Computed values

211 MAX phase Ti2AlC, Ru at the Ti position (Ru_Ti), substituted fraction x = 1/16 by hybrid DFT (HSE06) -> energy of substitution 1.36 eV
WMo3 in Fm-3m, Fe substituting for Mo (next to 4 Mo and 4 W), 8.33% Fe by PBEsol+DMFT -> largest long-lived d-shell local moment in the paramagnetic state 1.732 μ_B, largest instantaneous d-shell magnetic moment 2.281 μ_B
Mg2CdSe3 in Cc, As substituting for Se (site 3 of 3), 5.56% As by hybrid DFT (HSE06) -> calculated largest energy gap near the Fermi level 1.163 eV, calculated energy of the lowest unoccupied state relative to the highest occupied state 0.967 eV, total spin magnetic moment of the cell 1 μ_B, maximum spin magnetic moment on a single atom 0.436 μ_B
Ba3NbFe2O9 in #164, Co at the Fe position (Co_Fe), substituted fraction x = 1/4 by hybrid DFT (HSE06) -> D(E) averaged from about 0.4 eV below to about 0.4 eV above EF 0.079 states/eV per atom, spin polarization near the Fermi level 99.48 %, total spin magnetic moment of the cell 17 μ_B, maximum spin magnetic moment on a single atom 3.958 μ_B
Cr2O3, (010) film, about 8 Å thick by MS-B86bl (remark: not the ground state) -> conduction band minimum below the vacuum level 3.03 eV
TiVCSi in #25, neutral missing Ti atom (Va_Ti) (4-fold site), 32-atom cell, chemical potentials of the pure elements by MACE-MPA-0 (machine-learned potential) -> formation energy E_f 3.38 eV
D022 NbAl3, Rh at the Nb position (Rh_Nb), substituted fraction x = 1/9 by DFT (r2SCAN) -> unit-cell parameter a 3.838 angstrom, lattice constant c 8.497 angstrom, average distance from the dopant site to its 12 nearest neighbors 2.791 angstrom, atomic volume change ΔΩ/Ω0 -0.761 %
RuAsSe in P21/c, (110) surface, 8.2 Å film by HISS (remark: doubtful: it includes the strain energy of another functional's geometry) -> surface energy per unit area 1.37 J m-2
Y3In3SeS5 in #8 by DFT (PBEsol) -> compression modulus 39 GPa
Ti3S5Te in #156, neutral missing Ti atom (v_Ti) (site 3 of 3), 36 atoms/cell by r2SCAN+D3(BJ) -> average outward movement of the atoms coordinating the defect site -0.021 angstrom, largest atomic shift in the host crystal 0.192 angstrom
Cd3Zn2SeTe4 in Imm2, (100) surface, 8.8 Å film by HISS -> calculated bandgap energy 2.53 eV
AgCu15Al4 in #123 by hybrid DFT (HSE06) -> D(E) averaged from about 0.4 eV below to about 0.4 eV above EF 0.243 states/eV per atom
Cd2SnS2Se in #156, As at the Se position (As_Se), substituted fraction x = 1/4 by optPBE-vdW -> calculated energy of the lowest unoccupied state relative to the highest occupied state 0.000 eV
fergusonite YNbO4, In at the Y position (In_Y), substituted fraction x = 1/4 by OFR2 (remark: doubtful: it includes the strain energy of another functional's geometry) -> energy of substitution 6.05 eV
Pd5Ag in #12 by DFT (PBEsol) -> compression modulus 188 GPa
SrAg2GeS4 in #23 by hybrid DFT (HSE06) -> optical absorption threshold at 10 per micron 3.567 eV, optical reflectivity at a wavelength of 589 nm 17.84 %, real refractive index (589 nm) 2.462, extinction coefficient κ (λ = 589 nm) 0.003, real refractive index (193 nm) 2.639, extinction coefficient κ (λ = 193 nm) 1.329
NbMo2 (001) surface in #139, 9.5 Å slab by DFT (PBEsol) -> electron work function 3.97 eV
Ga4Al2PSb4As in #1 by DFT (r2SCAN) -> electron effective mass 0.08 m0
CoCu2Al in #160 by hybrid DFT (HSE06) -> calculated bandgap energy 0.00 eV
In3Al2AsSb4 in Imm2, neutral Al vacancy (next to 2 As and 2 Sb), 30-atom cell, from the pure elements by PET-OMat-S (machine-learned potential) -> formation energy E_f 2.58 eV
Ba2Pt8As in Cm, Sr substituting for Ba, 1 in 6 by DFT (r2SCAN) -> unit-cell parameter a 5.583 angstrom, unit-cell parameter b 18.21 angstrom, lattice constant c 4.263 angstrom, average distance from the dopant site to its 17 nearest neighbors 3.376 angstrom, atomic volume change ΔΩ/Ω0 -0.605 %
CoGa2Al6 (010) surface in #71, 11.9 Å slab by DFT (LDA) (remark: doubtful: it includes the strain energy of another functional's geometry) -> surface energy per unit area 1.37 J m-2
Ag2PdSn in P-6m2, (11-20) surface, 9.0 Å film by DFT (LDA) (remark: doubtful: it includes the strain energy of another functional's geometry) -> surface energy per unit area 0.80 J m-2
CaRuBN (100) surface in #129, 7.1 Å slab by hybrid DFT (HSE06) -> D(E) averaged from about 0.2 eV below to about 0.2 eV above EF 0.321 states/eV per atom